Computed values

| Crystal | Case | Theory | Remark | Segregation energy referenced to the identical defect in bulk MoSi2 (negative values favor segregation) [eV] |
|---|---|---|---|---|
| diffusion of the interstitial O along the coincidence interface of tetragonal MoSi2(110) with TiN(001) | matched at 6:12 surface cells, rotated by 1.7°, TiN strained by 2.7% and -3.8% | RPBE | the same calculation in r2SCAN missed its lab check; an idealized interface | -3.12 |